DFT results

Crystal & Symmetry & System & Functional & Result \\
\hline
Nb₂O₅ (niobium(V) oxide) & P1̄, no. 2 & substitutional Sn on the Nb site (Sn_Nb), 1 in 8 & DFT-LDA & net μ_spin per cell 1 μ_B; max. atomic spin moment ms 0.641 μ_B \\
SnSi3 & Cm & neutral Sn vacancy, 40-atom cell & optPBE-vdW & calculated gap between the highest occupied and lowest unoccupied levels 0.000 eV \\